Computed values

Within PET-OMAD-S (machine-learned potential), the point defect Vac_N⁰ (site 2 of 3) in Hf3Zr2N5 (space group Immm, orthorhombic) (30-atom host supercell, chemical potentials taken from the elemental phases) is found to have a defect formation enthalpy ΔHf of 3.30 eV.
Sn2SiGe3(11-20) (space group P3m1, trigonal) (H-terminated 4.2 Å slab) was studied in GGA-PBEsol, where its nucleus-to-nucleus film thickness excluding hydrogen atoms equals 2.194 Å and its closest contact distance among atoms other than hydrogen equals 2.392 Å.
Within r2SCAN+rVV10, Al5N3As2 (space group I-4m2) (remark: doubtful: it includes the strain energy of another functional's geometry) is found to have a ΔHf of -0.94 eV/atom.
Within DFT-LDA, MoRu3(0001) (space group P63/mmc, hexagonal) (10.7 Å thick film) is found to have a surface energy per unit area of 2.92 J/m^2.
Measurements on CdSnAs2 (I-42d) find an electron affinity of 4.9 eV. chalcopyrite CdSnAs2(110) (6.5 Å thick film) was studied in GGA-PBEsol, where its electron affinity (EA) equals 4.75 eV.
Within GGA-PBEsol, a (100)-oriented slab of Fe2Ni3 (approx. thickness: 7 Å, orientation: {211} (parent cubic basis), substitution: Mn for outermost Fe) is found to have an average nearest-neighbor distance of 2.411 Å, a thickness excluding van der Waals radii of 6.266 Å and a distance from a substituted site to the nearest host atom in the film of 2.414 Å.
Within PBE+D3, Ga2Al2P3As (space group Pm) (remark: doubtful: it includes the strain energy of another functional's geometry) is found to have a ΔHf of -0.50 eV/atom.
Na8TeSeO10 (space group P1) was studied in MACE-MPA-0 (machine-learned potential), where its G_Hill equals 34.57 GPa, its Hill-averaged Young's modulus equals 84.82 GPa, its ω_max(Γ) of the simulation cell equals 638.0 cm-1, its ν (Hill average) equals 0.227, its speed of sound (longitudinal, polycrystalline) equals 5.207 km s⁻¹ and its polycrystalline shear wave velocity equals 3.095 km s⁻¹.
Within PET-OMat-S (machine-learned potential), gamma-P3N5(100) (5.2 Å thick film) is found to have a surface energy per unit area of 1.73 J/m^2.
A sheet of Mg2SnBr6 (space group C2/m) (1 layer) was studied in PBE+D3(BJ), where its IP equals 6.31 eV.
The point defect B_Si in sinoite (Si2N2O) (1 out of 12) was studied in GGA-PBE (remark: doubtful), where its net spin magnetization integrated over the cell equals 0.997 μB.
SnPb3Se2Te2(100) (space group C2/m, monoclinic) (7.2 Å thick film) was studied in PET-OMat-S (machine-learned potential), where its surface energy per unit area equals 0.32 J/m^2.